- orthorhombic MnFe2Co3 (100) (space group Cmmm, no. 65), 8.3 Å film: PBEsol work function 4.15 eV